Simulation summary

| crystal | space group | method | remark | energy of formation [eV/atom] | observed |
|---|---|---|---|---|---|
| BrI₃Ra | P1, #1 | SCAN+rVV10 | doubtful: it includes the strain energy of another functional's geometry | -1.56 | - |
| pseudowollastonite-type strontium metasilicate | - | DFT (r2SCAN) | - | -3.27 | formation enthalpy -371.2 kcal/mol (single crystal, 298 K) |
| HfZrAsP | R3m | DFT (r2SCAN) | - | -1.40 | - |
| Ni6Zn2Ge | P-62m | hybrid DFT (HSE06) | doubtful: it includes the strain energy of another functional's geometry | -0.10 | - |